Relaxed structures from a DFT study of CH3CH(CH3)OH adsorbed on Ir(111) precovered with 1.9 hfac per nm²

They can include metastable forms and reference structures, such as a clean host or a free molecule. Learned potentials proposed many of the starting structures, and made any amorphous part.

A slab (C18F18H11Ir150O7), relaxed in rev-vdW-DF2 with the first 100 atoms held:
204
Lattice="13.643 0 0 -6.8215 11.8152 0 0 0 30" pbc="T T F"
Ir 1.364 0.788 6
Ir 4.093 0.788 6
Ir 6.821 0.788 6
Ir 9.55 0.788 6
Ir 12.279 0.788 6
Ir 0 3.151 6
Ir 2.729 3.151 6
Ir 5.457 3.151 6
Ir 8.186 3.151 6
Ir 10.914 3.151 6
Ir -1.364 5.514 6
Ir 1.364 5.514 6
Ir 4.093 5.514 6
Ir 6.822 5.514 6
Ir 9.55 5.514 6
Ir -2.729 7.877 6
Ir 0 7.877 6
Ir 2.729 7.877 6
Ir 5.457 7.877 6
Ir 8.186 7.877 6
Ir -4.093 10.24 6
Ir -1.364 10.24 6
Ir 1.364 10.24 6
Ir 4.093 10.24 6
Ir 6.822 10.24 6
Ir 0 0 8.228
Ir 2.729 0 8.228
Ir 5.457 0 8.228
Ir 8.186 0 8.228
Ir 10.914 0 8.228
Ir -1.364 2.363 8.228
Ir 1.364 2.363 8.228
Ir 4.093 2.363 8.228
Ir 6.822 2.363 8.228
Ir 9.55 2.363 8.228
Ir -2.729 4.726 8.228
Ir 0 4.726 8.228
Ir 2.729 4.726 8.228
Ir 5.457 4.726 8.228
Ir 8.186 4.726 8.228
Ir -4.093 7.089 8.228
Ir -1.364 7.089 8.228
Ir 1.364 7.089 8.228
Ir 4.093 7.089 8.228
Ir 6.821 7.089 8.228
Ir -5.457 9.452 8.228
Ir -2.729 9.452 8.228
Ir 0 9.452 8.228
Ir 2.729 9.452 8.228
Ir 5.457 9.452 8.228
Ir 0 1.575 10.456
Ir 2.729 1.575 10.456
Ir 5.457 1.575 10.456
Ir 8.186 1.575 10.456
Ir 10.914 1.575 10.456
Ir -1.364 3.938 10.456
Ir 1.364 3.938 10.456
Ir 4.093 3.938 10.456
Ir 6.822 3.938 10.456
Ir 9.55 3.938 10.456
Ir -2.729 6.301 10.456
Ir 0 6.301 10.456
Ir 2.729 6.301 10.456
Ir 5.457 6.301 10.456
Ir 8.186 6.301 10.456
Ir -4.093 8.665 10.456
Ir -1.364 8.665 10.456
Ir 1.364 8.665 10.456
Ir 4.093 8.665 10.456
Ir 6.821 8.665 10.456
Ir -5.457 11.027 10.456
Ir -2.729 11.027 10.456
Ir 0 11.027 10.456
Ir 2.729 11.027 10.456
Ir 5.457 11.027 10.456
Ir 1.364 0.788 12.684
Ir 4.093 0.788 12.684
Ir 6.821 0.788 12.684
Ir 9.55 0.788 12.684
Ir 12.279 0.788 12.684
Ir 0 3.151 12.684
Ir 2.729 3.151 12.684
Ir 5.457 3.151 12.684
Ir 8.186 3.151 12.684
Ir 10.914 3.151 12.684
Ir -1.364 5.514 12.684
Ir 1.364 5.514 12.684
Ir 4.093 5.514 12.684
Ir 6.822 5.514 12.684
Ir 9.55 5.514 12.684
Ir -2.729 7.877 12.684
Ir 0 7.877 12.684
Ir 2.729 7.877 12.684
Ir 5.457 7.877 12.684
Ir 8.186 7.877 12.684
Ir -4.093 10.24 12.684
Ir -1.364 10.24 12.684
Ir 1.364 10.24 12.684
Ir 4.093 10.24 12.684
Ir 6.822 10.24 12.684
Ir 2.727 0.014 14.916
Ir 5.465 0.007 14.889
Ir -1.364 2.362 14.875
Ir 4.085 2.366 14.909
Ir 6.831 2.375 14.911
Ir 9.565 2.362 14.932
Ir 0.014 4.717 14.883
Ir 2.734 4.715 14.895
Ir 5.453 4.713 14.934
Ir 8.186 4.717 14.927
Ir 10.911 4.726 14.89
Ir -1.369 7.089 14.915
Ir 1.384 7.084 14.902
Ir 4.079 7.089 14.941
Ir 6.818 7.079 14.895
Ir 9.552 7.07 14.918
Ir -2.725 9.444 14.9
Ir -0.013 9.45 14.911
Ir 5.428 9.436 14.905
Ir 8.181 9.447 14.876
Ir 2.73 9.461 14.904
Ir 1.397 11.804 14.938
Ir 4.09 11.811 14.902
Ir 6.821 11.814 14.889
Ir 1.354 2.351 14.963
Ir -1.339 3.959 17.04
Ir -0.005 6.319 17.034
Ir 1.323 8.679 17.049
Ir 2.708 1.543 17.131
Ir -0.036 1.59 17.118
Ir 5.474 1.558 17.061
Ir 8.185 1.581 17.077
Ir 10.922 1.652 17.088
Ir -2.725 6.299 17.088
Ir 2.703 6.333 17.11
Ir 5.459 6.319 17.05
Ir -4.12 8.689 17.061
Ir 4.104 8.676 17.126
Ir 6.832 8.67 17.059
Ir -5.441 10.994 17.058
Ir -2.717 11.033 17.068
Ir -0.004 11.049 17.081
Ir 5.513 11.005 17.094
Ir 4.085 3.917 17.153
Ir 6.815 3.927 17.162
Ir 1.351 3.986 17.181
Ir 9.559 3.969 17.197
Ir 8.151 6.323 17.163
Ir -1.379 8.692 17.15
Ir 2.732 11.049 17.334
O 12.151 1.289 18.827
O -2.819 5.781 19.048
O 2.298 5.956 19.044
C 5.157 11.704 19.027
C 2.069 4.599 19.102
C 9.73 4.924 19.105
O 3.845 8.968 19.12
O 2.964 1.546 19.213
C 3.472 3.905 19.223
C 8.486 5.843 19.238
O 6.656 4.271 19.276
C 3.14 10.092 19.312
C 3.693 11.42 19.255
O -1.466 8.428 19.363
H -2.487 10.905 19.409
H -1.432 7.449 19.457
H -3.532 8.643 19.591
C 7.261 5.277 19.74
H 9.978 0.38 19.817
C 3.459 2.562 19.763
H 4.118 4.565 19.808
H 8.771 6.745 19.79
F 1.295 8.743 20.009
F -6.303 11.734 20.034
F -0.022 5.076 20.168
C -2.615 8.877 20.181
C 6.071 11.28 20.192
F 11.148 3.417 20.313
C 9.933 3.983 20.311
C 1.113 4.349 20.285
C 1.988 9.865 20.299
F 6.134 9.943 20.349
F 1.114 10.901 20.347
F 0.764 3.047 20.401
F 9.006 2.993 20.362
C -2.496 10.365 20.38
F 5.291 6.202 20.723
F 5.345 1.692 20.886
H -1.571 10.624 20.915
H -3.365 10.735 20.942
C 6.587 5.918 20.98
C 4.13 2.256 21.122
H -2.628 7.012 21.302
F 7.19 7.066 21.351
F 5.605 11.805 21.356
F 1.701 4.71 21.456
F 9.811 4.689 21.477
C -2.597 8.096 21.481
F 2.499 9.711 21.544
F 3.394 1.384 21.836
F 4.319 3.358 21.863
F 6.64 5.061 22.018
H -1.693 8.338 22.061
H -3.478 8.367 22.081

A slab (C18F18H11Ir150O7), relaxed in rev-vdW-DF2 with the first 100 atoms held:
204
Lattice="13.643 0 0 -6.8215 11.8152 0 0 0 30" pbc="T T F"
Ir 1.364 0.788 6
Ir 4.093 0.788 6
Ir 6.821 0.788 6
Ir 9.55 0.788 6
Ir 12.279 0.788 6
Ir 0 3.151 6
Ir 2.729 3.151 6
Ir 5.457 3.151 6
Ir 8.186 3.151 6
Ir 10.914 3.151 6
Ir -1.364 5.514 6
Ir 1.364 5.514 6
Ir 4.093 5.514 6
Ir 6.822 5.514 6
Ir 9.55 5.514 6
Ir -2.729 7.877 6
Ir 0 7.877 6
Ir 2.729 7.877 6
Ir 5.457 7.877 6
Ir 8.186 7.877 6
Ir -4.093 10.24 6
Ir -1.364 10.24 6
Ir 1.364 10.24 6
Ir 4.093 10.24 6
Ir 6.822 10.24 6
Ir 0 0 8.228
Ir 2.729 0 8.228
Ir 5.457 0 8.228
Ir 8.186 0 8.228
Ir 10.914 0 8.228
Ir -1.364 2.363 8.228
Ir 1.364 2.363 8.228
Ir 4.093 2.363 8.228
Ir 6.822 2.363 8.228
Ir 9.55 2.363 8.228
Ir -2.729 4.726 8.228
Ir 0 4.726 8.228
Ir 2.729 4.726 8.228
Ir 5.457 4.726 8.228
Ir 8.186 4.726 8.228
Ir -4.093 7.089 8.228
Ir -1.364 7.089 8.228
Ir 1.364 7.089 8.228
Ir 4.093 7.089 8.228
Ir 6.821 7.089 8.228
Ir -5.457 9.452 8.228
Ir -2.729 9.452 8.228
Ir 0 9.452 8.228
Ir 2.729 9.452 8.228
Ir 5.457 9.452 8.228
Ir 0 1.575 10.456
Ir 2.729 1.575 10.456
Ir 5.457 1.575 10.456
Ir 8.186 1.575 10.456
Ir 10.914 1.575 10.456
Ir -1.364 3.938 10.456
Ir 1.364 3.938 10.456
Ir 4.093 3.938 10.456
Ir 6.822 3.938 10.456
Ir 9.55 3.938 10.456
Ir -2.729 6.301 10.456
Ir 0 6.301 10.456
Ir 2.729 6.301 10.456
Ir 5.457 6.301 10.456
Ir 8.186 6.301 10.456
Ir -4.093 8.665 10.456
Ir -1.364 8.665 10.456
Ir 1.364 8.665 10.456
Ir 4.093 8.665 10.456
Ir 6.821 8.665 10.456
Ir -5.457 11.027 10.456
Ir -2.729 11.027 10.456
Ir 0 11.027 10.456
Ir 2.729 11.027 10.456
Ir 5.457 11.027 10.456
Ir 1.364 0.788 12.684
Ir 4.093 0.788 12.684
Ir 6.821 0.788 12.684
Ir 9.55 0.788 12.684
Ir 12.279 0.788 12.684
Ir 0 3.151 12.684
Ir 2.729 3.151 12.684
Ir 5.457 3.151 12.684
Ir 8.186 3.151 12.684
Ir 10.914 3.151 12.684
Ir -1.364 5.514 12.684
Ir 1.364 5.514 12.684
Ir 4.093 5.514 12.684
Ir 6.822 5.514 12.684
Ir 9.55 5.514 12.684
Ir -2.729 7.877 12.684
Ir 0 7.877 12.684
Ir 2.729 7.877 12.684
Ir 5.457 7.877 12.684
Ir 8.186 7.877 12.684
Ir -4.093 10.24 12.684
Ir -1.364 10.24 12.684
Ir 1.364 10.24 12.684
Ir 4.093 10.24 12.684
Ir 6.822 10.24 12.684
Ir 5.457 0.002 14.888
Ir 8.164 0.005 14.915
Ir 10.917 0 14.883
Ir -1.349 2.355 14.899
Ir 1.366 2.357 14.894
Ir 4.094 2.359 14.897
Ir 6.808 2.366 14.922
Ir 9.541 2.359 14.901
Ir -2.723 4.72 14.883
Ir 0.01 4.724 14.886
Ir 2.732 4.736 14.904
Ir 5.459 4.745 14.925
Ir 8.171 4.725 14.898
Ir -4.094 7.091 14.881
Ir -1.35 7.102 14.913
Ir 1.379 7.105 14.923
Ir 4.086 7.1 14.904
Ir -2.719 9.45 14.902
Ir 2.722 9.452 14.905
Ir 8.172 9.457 14.902
Ir -6.813 11.809 14.907
Ir -4.116 11.803 14.908
Ir 6.799 7.112 14.956
Ir 0 9.448 14.961
Ir 5.458 9.466 14.954
Ir -4.077 8.626 17.044
Ir -2.753 11.036 17.04
Ir 2.718 11.06 17.039
Ir 2.736 1.582 17.06
Ir 10.886 1.607 17.053
Ir -1.352 3.942 17.069
Ir 1.352 3.928 17.084
Ir 4.077 3.896 17.056
Ir 6.829 3.943 17.117
Ir 9.58 3.963 17.053
Ir -2.729 6.275 17.076
Ir 0.011 6.264 17.071
Ir 5.464 6.268 17.103
Ir 8.221 6.319 17.055
Ir -1.391 8.642 17.149
Ir 1.355 8.642 17.136
Ir 4.063 8.676 17.142
Ir 6.807 8.695 17.138
Ir -0.017 11.044 17.099
Ir 5.374 11.076 17.081
Ir -0.007 1.581 17.194
Ir 5.449 1.567 17.195
Ir 8.197 1.604 17.178
Ir 2.737 6.267 17.209
Ir -5.392 11.015 17.279
O 4.955 6.079 19.029
O 5.33 11.761 19.007
C -0.326 0.668 19.136
C 6.176 0.971 19.116
C 3.679 6.602 19.114
O 6.783 9.29 19.114
O -0.449 11.404 19.065
O 7.139 3.99 19.19
C 3.846 8.146 19.229
O 1.58 8.977 19.223
C 7.59 1.615 19.252
O -1.516 8.847 19.301
C -5.872 10.176 19.302
C -5.928 11.627 19.269
H -2.314 6.339 19.475
H -1.139 9.745 19.497
C 7.645 2.984 19.741
C 2.74 8.926 19.72
H 1.729 0.3 19.776
H 8.232 0.949 19.843
H 4.781 8.37 19.759
H -0.053 7.489 19.869
F -4.509 8.309 19.93
F 3.975 0.85 20.091
F 12.172 2.537 20.127
F 2.978 4.581 20.198
C 5.239 1.282 20.301
C -0.442 1.68 20.29
C 3.016 5.921 20.328
C -0.993 7.866 20.292
C -4.848 9.574 20.277
F 0.692 2.41 20.428
F -3.715 10.288 20.412
F 1.741 6.349 20.532
C -1.976 6.728 20.458
F 5.163 2.606 20.565
F 9.605 2.668 21.033
H -1.472 5.894 20.969
H -2.862 7.022 21.033
C 2.921 9.755 21.016
F 2.152 10.865 20.999
C 8.395 3.269 21.064
F 4.194 10.123 21.206
F 8.576 4.582 21.259
F 5.685 0.666 21.428
H -0.081 9.483 21.426
F 12.997 1.026 21.463
F 3.709 6.203 21.46
F -5.43 9.504 21.5
C -0.749 8.625 21.582
H -1.699 8.985 22.003
F 7.705 2.767 22.111
F 2.534 8.999 22.074
H -0.275 7.955 22.314

A slab (C18F18H11Ir150O7), relaxed in rev-vdW-DF2 with the first 100 atoms held:
204
Lattice="13.643 0 0 -6.8215 11.8152 0 0 0 30" pbc="T T F"
Ir 1.364 0.788 6
Ir 4.093 0.788 6
Ir 6.821 0.788 6
Ir 9.55 0.788 6
Ir 12.279 0.788 6
Ir 0 3.151 6
Ir 2.729 3.151 6
Ir 5.457 3.151 6
Ir 8.186 3.151 6
Ir 10.914 3.151 6
Ir -1.364 5.514 6
Ir 1.364 5.514 6
Ir 4.093 5.514 6
Ir 6.822 5.514 6
Ir 9.55 5.514 6
Ir -2.729 7.877 6
Ir 0 7.877 6
Ir 2.729 7.877 6
Ir 5.457 7.877 6
Ir 8.186 7.877 6
Ir -4.093 10.24 6
Ir -1.364 10.24 6
Ir 1.364 10.24 6
Ir 4.093 10.24 6
Ir 6.822 10.24 6
Ir 0 0 8.228
Ir 2.729 0 8.228
Ir 5.457 0 8.228
Ir 8.186 0 8.228
Ir 10.914 0 8.228
Ir -1.364 2.363 8.228
Ir 1.364 2.363 8.228
Ir 4.093 2.363 8.228
Ir 6.822 2.363 8.228
Ir 9.55 2.363 8.228
Ir -2.729 4.726 8.228
Ir 0 4.726 8.228
Ir 2.729 4.726 8.228
Ir 5.457 4.726 8.228
Ir 8.186 4.726 8.228
Ir -4.093 7.089 8.228
Ir -1.364 7.089 8.228
Ir 1.364 7.089 8.228
Ir 4.093 7.089 8.228
Ir 6.821 7.089 8.228
Ir -5.457 9.452 8.228
Ir -2.729 9.452 8.228
Ir 0 9.452 8.228
Ir 2.729 9.452 8.228
Ir 5.457 9.452 8.228
Ir 0 1.575 10.456
Ir 2.729 1.575 10.456
Ir 5.457 1.575 10.456
Ir 8.186 1.575 10.456
Ir 10.914 1.575 10.456
Ir -1.364 3.938 10.456
Ir 1.364 3.938 10.456
Ir 4.093 3.938 10.456
Ir 6.822 3.938 10.456
Ir 9.55 3.938 10.456
Ir -2.729 6.301 10.456
Ir 0 6.301 10.456
Ir 2.729 6.301 10.456
Ir 5.457 6.301 10.456
Ir 8.186 6.301 10.456
Ir -4.093 8.665 10.456
Ir -1.364 8.665 10.456
Ir 1.364 8.665 10.456
Ir 4.093 8.665 10.456
Ir 6.821 8.665 10.456
Ir -5.457 11.027 10.456
Ir -2.729 11.027 10.456
Ir 0 11.027 10.456
Ir 2.729 11.027 10.456
Ir 5.457 11.027 10.456
Ir 1.364 0.788 12.684
Ir 4.093 0.788 12.684
Ir 6.821 0.788 12.684
Ir 9.55 0.788 12.684
Ir 12.279 0.788 12.684
Ir 0 3.151 12.684
Ir 2.729 3.151 12.684
Ir 5.457 3.151 12.684
Ir 8.186 3.151 12.684
Ir 10.914 3.151 12.684
Ir -1.364 5.514 12.684
Ir 1.364 5.514 12.684
Ir 4.093 5.514 12.684
Ir 6.822 5.514 12.684
Ir 9.55 5.514 12.684
Ir -2.729 7.877 12.684
Ir 0 7.877 12.684
Ir 2.729 7.877 12.684
Ir 5.457 7.877 12.684
Ir 8.186 7.877 12.684
Ir -4.093 10.24 12.684
Ir -1.364 10.24 12.684
Ir 1.364 10.24 12.684
Ir 4.093 10.24 12.684
Ir 6.822 10.24 12.684
Ir 2.723 0.02 14.898
Ir 5.462 0.006 14.887
Ir 13.623 0.002 14.917
Ir 1.361 2.372 14.907
Ir 4.076 2.376 14.911
Ir 6.823 2.365 14.885
Ir 9.558 2.361 14.892
Ir 12.261 2.369 14.929
Ir 0.004 4.713 14.93
Ir 2.72 4.725 14.91
Ir 5.444 4.723 14.9
Ir 8.193 4.716 14.896
Ir 10.915 4.723 14.927
Ir -4.077 7.078 14.905
Ir -1.359 7.085 14.929
Ir 1.379 7.093 14.946
Ir 4.08 7.087 14.928
Ir 6.819 7.08 14.878
Ir -2.717 9.445 14.893
Ir 0.011 9.431 14.932
Ir -5.459 9.453 14.87
Ir 2.74 9.451 14.904
Ir 5.449 9.458 14.899
Ir 1.384 11.807 14.899
Ir 4.092 11.809 14.95
Ir 6.851 8.642 17.048
Ir -2.732 11.034 17.048
Ir 0.003 1.578 17.06
Ir 2.742 1.553 17.112
Ir 5.464 1.595 17.067
Ir 8.145 1.575 17.055
Ir 10.883 1.574 17.119
Ir 6.826 3.933 17.07
Ir -2.746 6.315 17.131
Ir 0.016 6.286 17.061
Ir 2.758 6.322 17.118
Ir 5.51 6.308 17.054
Ir 8.18 6.298 17.061
Ir -4.129 8.68 17.051
Ir -1.393 8.711 17.141
Ir 1.322 8.673 17.118
Ir 4.133 8.67 17.144
Ir -5.449 11.013 17.051
Ir 5.487 11.047 17.129
Ir -0.025 11.075 17.056
Ir 1.359 3.912 17.19
Ir 9.535 3.929 17.184
Ir -1.364 3.967 17.183
Ir 4.113 3.969 17.194
Ir 2.698 11.001 17.19
O 1.488 9.188 19.047
O 10.451 1.964 19.052
C 10.243 3.32 19.101
C 3.398 4.578 19.118
O 3.144 5.93 19.06
C 2.576 10.036 19.123
O 2.557 1.502 19.189
O -2.462 6.319 19.239
C 3.856 9.142 19.22
O 5.654 10.76 19.206
C 2.005 3.852 19.262
C -1.974 3.967 19.274
O -1.532 8.806 19.328
H -2.503 10.63 19.307
H -4.229 8.816 19.538
H -1.882 7.904 19.552
C 5.047 9.794 19.732
C 2.074 2.498 19.783
C -1.932 5.303 19.787
H 3.612 8.226 19.78
H -1.366 3.275 19.869
H 1.374 4.491 19.893
C -2.357 9.806 20.05
F 5.537 5.01 20.118
F 8.174 0.016 20.16
F 8.123 2.95 20.169
C 9.289 3.612 20.282
C 4.373 4.351 20.293
F 9.006 4.936 20.399
C -3.7 9.223 20.425
C 2.345 10.934 20.36
F 4.662 3.036 20.474
F 6.319 8.08 20.732
F 3.453 11.616 20.726
F 0.016 6.213 20.778
H -4.34 10.012 20.849
H -0.6 10.748 20.879
F 0.17 1.808 20.987
C 5.693 9.25 21.026
C -1.18 5.643 21.09
C 1.48 2.138 21.163
H -3.6 8.416 21.167
C -1.552 10.328 21.218
F 1.984 10.173 21.427
F 9.865 3.229 21.454
F 3.829 4.802 21.453
F 6.603 10.1 21.526
F 2.103 1.078 21.705
H -2.124 11.116 21.73
F -0.949 4.565 21.849
F -1.878 6.541 21.819
H -1.346 9.521 21.939
F 1.54 3.16 22.031
F 4.768 9.002 21.971

A slab (C18F18H11Ir150O7), relaxed in rev-vdW-DF2 with the first 100 atoms held:
204
Lattice="13.643 0 0 -6.8215 11.8152 0 0 0 30" pbc="T T F"
Ir 1.364 0.788 6
Ir 4.093 0.788 6
Ir 6.821 0.788 6
Ir 9.55 0.788 6
Ir 12.279 0.788 6
Ir 0 3.151 6
Ir 2.729 3.151 6
Ir 5.457 3.151 6
Ir 8.186 3.151 6
Ir 10.914 3.151 6
Ir -1.364 5.514 6
Ir 1.364 5.514 6
Ir 4.093 5.514 6
Ir 6.822 5.514 6
Ir 9.55 5.514 6
Ir -2.729 7.877 6
Ir 0 7.877 6
Ir 2.729 7.877 6
Ir 5.457 7.877 6
Ir 8.186 7.877 6
Ir -4.093 10.24 6
Ir -1.364 10.24 6
Ir 1.364 10.24 6
Ir 4.093 10.24 6
Ir 6.822 10.24 6
Ir 0 0 8.228
Ir 2.729 0 8.228
Ir 5.457 0 8.228
Ir 8.186 0 8.228
Ir 10.914 0 8.228
Ir -1.364 2.363 8.228
Ir 1.364 2.363 8.228
Ir 4.093 2.363 8.228
Ir 6.822 2.363 8.228
Ir 9.55 2.363 8.228
Ir -2.729 4.726 8.228
Ir 0 4.726 8.228
Ir 2.729 4.726 8.228
Ir 5.457 4.726 8.228
Ir 8.186 4.726 8.228
Ir -4.093 7.089 8.228
Ir -1.364 7.089 8.228
Ir 1.364 7.089 8.228
Ir 4.093 7.089 8.228
Ir 6.821 7.089 8.228
Ir -5.457 9.452 8.228
Ir -2.729 9.452 8.228
Ir 0 9.452 8.228
Ir 2.729 9.452 8.228
Ir 5.457 9.452 8.228
Ir 0 1.575 10.456
Ir 2.729 1.575 10.456
Ir 5.457 1.575 10.456
Ir 8.186 1.575 10.456
Ir 10.914 1.575 10.456
Ir -1.364 3.938 10.456
Ir 1.364 3.938 10.456
Ir 4.093 3.938 10.456
Ir 6.822 3.938 10.456
Ir 9.55 3.938 10.456
Ir -2.729 6.301 10.456
Ir 0 6.301 10.456
Ir 2.729 6.301 10.456
Ir 5.457 6.301 10.456
Ir 8.186 6.301 10.456
Ir -4.093 8.665 10.456
Ir -1.364 8.665 10.456
Ir 1.364 8.665 10.456
Ir 4.093 8.665 10.456
Ir 6.821 8.665 10.456
Ir -5.457 11.027 10.456
Ir -2.729 11.027 10.456
Ir 0 11.027 10.456
Ir 2.729 11.027 10.456
Ir 5.457 11.027 10.456
Ir 1.364 0.788 12.684
Ir 4.093 0.788 12.684
Ir 6.821 0.788 12.684
Ir 9.55 0.788 12.684
Ir 12.279 0.788 12.684
Ir 0 3.151 12.684
Ir 2.729 3.151 12.684
Ir 5.457 3.151 12.684
Ir 8.186 3.151 12.684
Ir 10.914 3.151 12.684
Ir -1.364 5.514 12.684
Ir 1.364 5.514 12.684
Ir 4.093 5.514 12.684
Ir 6.822 5.514 12.684
Ir 9.55 5.514 12.684
Ir -2.729 7.877 12.684
Ir 0 7.877 12.684
Ir 2.729 7.877 12.684
Ir 5.457 7.877 12.684
Ir 8.186 7.877 12.684
Ir -4.093 10.24 12.684
Ir -1.364 10.24 12.684
Ir 1.364 10.24 12.684
Ir 4.093 10.24 12.684
Ir 6.822 10.24 12.684
Ir 2.725 0.006 14.905
Ir 1.356 2.369 14.856
Ir 4.078 2.352 14.912
Ir 6.829 2.373 14.892
Ir 9.578 2.368 14.94
Ir -0.008 4.72 14.898
Ir 2.744 4.726 14.878
Ir 5.472 4.737 14.911
Ir 8.189 4.728 14.907
Ir 10.924 4.698 14.949
Ir -1.364 7.074 14.933
Ir 1.35 7.076 14.912
Ir 4.099 7.095 14.935
Ir 6.821 7.078 14.916
Ir 9.541 7.071 14.907
Ir -2.728 9.434 14.917
Ir -0.017 9.44 14.896
Ir 2.732 9.449 14.894
Ir 8.177 9.45 14.868
Ir 5.439 9.452 14.922
Ir -1.364 11.811 14.892
Ir 1.373 11.812 14.899
Ir 4.087 11.805 14.914
Ir 6.804 11.809 14.907
Ir 12.278 2.353 14.952
Ir 8.16 1.532 17.05
Ir 1.341 8.668 17.039
Ir 0.051 1.557 17.053
Ir 2.726 1.602 17.13
Ir 5.449 1.566 17.066
Ir 10.941 1.578 17.127
Ir 4.121 3.929 17.058
Ir 9.552 3.911 17.103
Ir 1.419 3.989 17.076
Ir -2.772 6.307 17.057
Ir -0.001 6.315 17.135
Ir 2.719 6.296 17.052
Ir 5.433 6.281 17.13
Ir -4.116 8.664 17.071
Ir 4.097 8.653 17.119
Ir 6.845 8.695 17.065
Ir -5.464 10.985 17.054
Ir -2.742 11.034 17.076
Ir -0.018 11.031 17.062
Ir 6.829 3.904 17.176
Ir 8.171 6.328 17.199
Ir -1.386 8.695 17.163
Ir 2.68 11.003 17.154
Ir 5.456 11.025 17.211
Ir -1.332 3.969 17.355
O 1.332 1.856 18.81
C 1.145 3.261 19.006
O 8.986 3.662 19.015
O 11.274 1.168 19.067
C 7.71 4.168 19.102
C 4.649 11.619 19.124
C -0.313 3.527 19.229
C 7.827 5.724 19.246
O -0.272 6.019 19.168
O 5.541 6.489 19.222
O 3.723 8.62 19.189
C 3.235 10.983 19.235
C -0.914 4.833 19.346
O -1.19 8.617 19.35
H -2.742 10.923 19.267
H -0.955 7.663 19.53
H -0.849 2.717 19.739
C 3.133 9.616 19.688
C 6.652 6.381 19.787
H 2.589 11.662 19.806
H 8.711 5.939 19.857
F 6.875 2.115 20.046
H -3.166 8.604 20.031
F 3.294 3.201 20.06
C 2.045 3.705 20.171
F -2.823 5.972 20.241
C -2.313 10.582 20.24
F 13.508 0.204 20.336
C 7.044 3.44 20.289
F 2.145 5.046 20.272
C -2.208 9.078 20.321
C 5.535 11.322 20.349
F 5.848 10.01 20.442
H -1.333 11.064 20.369
C -1.942 4.951 20.471
F 5.83 3.957 20.592
F 11.011 3.836 20.707
F 1.669 8.075 20.772
C 2.267 9.27 20.921
H -3.007 10.95 21.011
F 7.671 8.05 21.101
F 1.303 10.202 21.12
C 6.77 7.032 21.185
F 1.534 3.246 21.346
F 7.815 3.534 21.398
F 4.875 11.658 21.493
F -1.278 5.271 21.618
F 5.606 7.514 21.622
C -1.776 8.636 21.71
H -1.566 7.563 21.757
H -0.882 9.188 22.029
F 3.038 9.225 22.027
F 7.242 6.153 22.092
H -2.59 8.85 22.418
